At the r2SCAN meta-GGA level, LiCaC2N (space group P1) shows a formation energy of -0.48 eV per atom.